With MVS, we obtain for K3Al2GaSb3H3 [Cm] a calculated energy gap of 2.26 eV.